DFT results

(111) surface of germanium with one H atop every top-layer Ge atom, etch step (*Ge)GeI3 → *GeI + GeI2(g) (GeI2 leaving; once the site has reacted with 2 HI), cell area 1.25 nm²
functional: r²SCAN+rVV10
remark: the saddle may be that of another motion
ΔE_ZPE for the activation barrier: -0.02 eV

β-Si3N4(0001) (NH2: 6.0/nm², NH: 6.0/nm²), reaction N-GaEt2* + NH3 + NH3 → N-GaEt(NH2)* + C2H6 + NH3 (co-reactant's ligand exchange; following N-H* + GaEt3 → N-GaEt2* + C2H6; the grafted Ga is bonded to one N and one NH2 of the surface), simulation cell of area 1.50 nm²
functional: r²SCAN+rVV10
zero-point energy correction to the activation barrier from the adsorbed state: -0.08 eV
ΔZPE‡ relative to the separated reactants: 0.05 eV
zero-point correction to the co-adsorption energy of both molecules before reaction: 0.13 eV

bare (110) surface of GaAs, etch step SOCl2(g) → Cl (on 1 Ga) + SOCl (on 1 As) (SOCl2 breaking its S-Cl bond), in-plane cell area of 1.35 nm²
functional: r²SCAN+rVV10
ZPE correction to the activation energy from the adsorbed state: -0.01 eV
ZPE correction to E_TS (referenced to the separated reactants): 0.00 eV
ZPE correction to the reactant adsorption energy: 0.01 eV
ΔZPE_rxn (separated reactants → product): 0.01 eV

(101) surface of α-cristobalite SiO2 with 4.9 Q³ silanols per nm², reaction Sn-O-H* + SiMe3(NMe2) → Sn-O-SiMe3* + HNMe2 (next cycle's ligand exchange; following O-H* + SnCl4 → O-SnCl3* + HCl and then O-SnCl3* + H2O → O-SnCl2(OH)* + HCl and then O-SnCl2(OH)* + H2O → O-SnCl(OH)2* + HCl and then O-SnCl(OH)2* + H2O → O-Sn(OH)3* + HCl; the grafted Sn is bonded to one O and one OH of the surface), simulation cell of area 1.63 nm²
functional: r²SCAN+rVV10
remark: the reference surface relaxed to a lower form; the saddle covers only a later part of the step; the starting fragment isn't quite the equation's
zero-point correction to the activation barrier (from the start of the path): 0.00 eV
ΔZPE‡ relative to the separated reactants: 0.03 eV